Calculated properties

* KTe2F9 in P-1: r2SCAN+rVV10 m*<sub>e</sub> (∥ layers) 7.3 m₀, electron DOS effective mass 7.4 m₀, 300 K effective density of conduction-band states N<sub>C</sub> 5e+20 per cm³, CB1–CB2 separation 0.09 eV, m<sub>h</sub>* 4.1 m₀, in-plane m<sub>h</sub>* 2.8 m₀
* C<sub>12</sub>H<sub>11</sub>NO<sub>2</sub>S in P-1: HSE06 calculated direct band gap 3.23 eV, calculated band gap in the presence of spin-orbit coupling 3.16 eV
* RbK2Cu3Sb2 in R-3m: r2SCAN+rVV10 V/N 28 Å³ per atom
* Pa<sub>8</sub>ZrS<sub>17</sub> in C2/m: r²SCAN ⟨V<sub>Bader</sub>⟩(Pa) 19.5 Å3, ⟨V<sub>Bader</sub>⟩(Zr) 12.4 Å3, ⟨V<sub>Bader</sub>⟩(S) 25.1 Å3